Hf4C2AsTe (P-6m2), substitutional B impurity at the C site, sublattice concentration 1/8 by optPBE-vdW => density of states within about 0.4 eV of the Fermi level 0.393 states/eV per atom
pyrite PtN2, substitutional Rh impurity at the Pt site, sublattice concentration 1/16 by r2SCAN meta-GGA (remark: doubtful) => substitution energy -0.15 eV
Pd3Ag (Pm-3m), (111) surface, 4.5 Å film by rMS-RPBEl (remark: doubtful) => density of states within about 0.2 eV of the Fermi level 1.259 states/eV per atom
Al4GaB5P8As2 (Cm) by DFT (PBEsol) (remark: doubtful: it relaxed to a cell whose proportions differ from the given one's by over 8%) => formation energy -0.15 eV/atom